FeNiCu2 [R3m] by DFT-r2SCAN -> electric field gradient (EFG) Vzz at iron nuclei 3.83 ×10²¹ V/m², iron electric field gradient (EFG) asymmetry parameter 0.00, electric field gradient (EFG) Vzz at nickel nuclei -1.00 ×10²¹ V/m², nickel electric field gradient (EFG) asymmetry parameter 0.00, absolute value of eQV_zz/h at the nickel nucleus 3.91 MHz, position of the highest-frequency peak in the nickel NQR spectrum 1.95 MHz
Bi2IrMg8 [C2/m] by DFT-r2SCAN -> electric field gradient (EFG) Vzz at bismuth nuclei -6.16 ×10²¹ V/m², bismuth electric field gradient (EFG) asymmetry parameter 0.99, absolute value of eQV_zz/h at the bismuth nucleus 62.8 MHz, position of the highest-frequency peak in the bismuth NQR spectrum 9.59 MHz
Sc4HfZr [C2/c] by DFT-r2SCAN -> electric field gradient (EFG) Vzz at hafnium nuclei -14.3 ×10²¹ V/m², hafnium electric field gradient (EFG) asymmetry parameter 0.22, absolute value of eQV_zz/h at the hafnium nucleus 1168 MHz, position of the highest-frequency peak in the hafnium NQR spectrum 249 MHz, electric field gradient (EFG) Vzz at zirconium nuclei -6.83 ×10²¹ V/m², zirconium electric field gradient (EFG) asymmetry parameter 0.49
UBeCsN3 [P21/m] by DFT-r2SCAN -> electric field gradient (EFG) Vzz at cesium nuclei -15.2 ×10²¹ V/m², cesium electric field gradient (EFG) asymmetry parameter 0.13, absolute value of eQV_zz/h at the cesium nucleus 1.26 MHz, position of the highest-frequency peak in the cesium NQR spectrum 0.270 MHz, electric field gradient (EFG) Vzz at beryllium nuclei -0.65 ×10²¹ V/m², beryllium electric field gradient (EFG) asymmetry parameter 0.30
CuPtPSe2 [Cmc21] by DFT-r2SCAN -> electric field gradient (EFG) Vzz at copper nuclei 2.09 ×10²¹ V/m², copper electric field gradient (EFG) asymmetry parameter 0.87, absolute value of eQV_zz/h at the copper nucleus 11.1 MHz, position of the highest-frequency peak in the copper NQR spectrum 6.21 MHz, electric field gradient (EFG) Vzz at phosphorus nuclei 6.00 ×10²¹ V/m², phosphorus electric field gradient (EFG) asymmetry parameter 0.06
C18H16ClN2OP [P-1] by r2SCAN+rVV10 -> electric field gradient (EFG) Vzz at chlorine nuclei 34.9 ×10²¹ V/m², chlorine electric field gradient (EFG) asymmetry parameter 0.07, absolute value of eQV_zz/h at the chlorine nucleus 68.9 MHz, position of the highest-frequency peak in the chlorine NQR spectrum 34.5 MHz
C15H11ClLiN3O4 [P-1] by r2SCAN+rVV10 -> electric field gradient (EFG) Vzz at lithium nuclei 0.178 ×10²¹ V/m², lithium electric field gradient (EFG) asymmetry parameter 0.06, absolute value of eQV_zz/h at the lithium nucleus 0.172 MHz, position of the highest-frequency peak in the lithium NQR spectrum 0.086 MHz, electric field gradient (EFG) Vzz at chlorine nuclei 1.19 ×10²¹ V/m², chlorine electric field gradient (EFG) asymmetry parameter 0.49
HgMn3Cl8 [R-3m] by r2SCAN+U+rVV10 -> electric field gradient (EFG) Vzz at manganese nuclei 0.91 ×10²¹ V/m², manganese electric field gradient (EFG) asymmetry parameter 0.79, absolute value of eQV_zz/h at the manganese nucleus 7.30 MHz, position of the highest-frequency peak in the manganese NQR spectrum 2.00 MHz